DFT results

## bare NiSi(010), in the setting Pnma, whose b is the shortest axis, surface Ni atom (bonded to 4 Si, and to Cl of the adsorbate; 0.1 Å above the adsorbate-free surface's top heavy atom) beside reacted BCl3 (split into BCl2 (on Ni and Si) and Cl (on Si)), coverage 0.89 per nm²
r2SCAN on r2SCAN+rVV10 geometries results
remark: the thin slab distorts; the surface is metastable, as it has a lower form; other products may be lower
ground-state QTAIM charge of Ni: -0.29 e
final-state partial charge on Ni from Bader analysis, including the charge of the core hole: 0.06 e